We ran optB88-vdW on rev-vdW-DF2 geometries on an ordered monolayer of the alcohol C10H5F17O (R-OH → RO* + H*, R = 1H,1H,2H,2H-perfluorodecyl, H* on a surface anion) on bare rutile TiO2(110) (remark: not checked against measurements; sensitive to the slab's thickness; a small difference, which magnifies errors) and found that its reaction energy per added molecule (on going from 2.09 to 2.61 per nm², negative if favourable) is -1.8 eV.

When an ordered monolayer of the phosphonic acid C11H26NO3P (R-PO(OH)2 → RPO3H* + H*, R = 11-aminoundecyl, H* on a surface anion) on adsorbate-free rutile-type SnO2(110) is calculated with BEEF-vdW on rev-vdW-DF2 geometries (remark: not checked against measurements; sensitive to the slab's thickness; a small difference, which magnifies errors; at one density or more, not every molecule is bonded to the surface; at one density or more, a proton has passed between the heads, so the equation gives their average form), the reaction energy per added molecule (on going from 3.11 to 4.66 per nm², negative if favourable) is -1.5 eV.

When an ordered monolayer of the alkyne C8H6 (R-C≡CH → RCC* + ½ H2, R = phenyl) on bare Al(111) is calculated with optB88-vdW on rev-vdW-DF2 geometries (remark: not checked against measurements; a thicker slab binds a little more weakly; a small difference, which magnifies errors), the reaction energy per added molecule (on going from 3.63 to 4.15 per nm², negative if favourable) is -2.2 eV and the reaction energy per added molecule (on going from 4.15 to 4.84 per nm², negative if favourable) is -0.7 eV.

When an ordered monolayer of C6H6O (R-OH → RO* + ½ H2, R = phenyl) on clean silver (111) surface is calculated with rev-vdW-DF2 (remark: not checked against measurements; a small difference, which magnifies errors), the reaction energy per added molecule (on going from 3.47 to 3.97 per nm², negative if favourable) is -0.6 eV and the reaction energy per added molecule (on going from 3.97 to 4.63 per nm², negative if favourable) is -0.3 eV.

When an ordered monolayer of the sulfonic acid C6H6O3S (R-SO3H → RSO3* + ½ H2, R = phenyl) on clean platinum (111) surface is calculated with optB88-vdW on rev-vdW-DF2 geometries (remark: not checked against measurements; a small difference, which magnifies errors; at one density or more, includes a rearrangement of the surface), the reaction energy per added molecule (on going from 3.75 to 4.28 per nm², negative if favourable) is -1.5 eV and the reaction energy per added molecule (on going from 4.28 to 5.00 per nm², negative if favourable) is -1.5 eV.

When an ordered monolayer of the alcohol C8H18O (R-OH → RO* + ½ H2, R = octyl) on clean gold (111) surface is calculated with rev-vdW-DF2 (remark: not checked against measurements; without the herringbone reconstruction; a small difference, which magnifies errors), the reaction energy per added molecule (on going from 3.92 to 4.58 per nm², negative if favourable) is -0.2 eV and the reaction energy per added molecule (on going from 4.58 to 5.49 per nm², negative if favourable) is 0.3 eV.

We ran optB88-vdW on rev-vdW-DF2 geometries on an ordered monolayer of the carboxylic acid C13H23F3O2 (R-COOH → RCOO* + H*, R = 12,12,12-trifluorododecyl, H* on a surface anion) on pristine m-ZrO2(-111) (remark: not checked against measurements; a small difference, which magnifies errors) and found that its reaction energy per added molecule (on going from 2.25 to 4.51 per nm², negative if favourable) is -2.6 eV.

We ran optB88-vdW on rev-vdW-DF2 geometries on an ordered monolayer of the silanetriol C12H12O3Si (O-H* + R-Si(OH)3 → O-Si(OH)2R* + H2O, R = biphenyl-4-yl) on (0001) face of 4H-SiC fully covered with OH, one on each surface Si atom (remark: not checked against measurements; on the hexagonally stacked one of this polytype's two terraces; the silanes aren't cross-linked; a small difference, which magnifies errors; at one density or more, a packing that reacted further is lower, so the layer may not last) and found that its reaction energy per added molecule (on going from 4.07 to 4.88 per nm², negative if favourable) is 4.5 eV.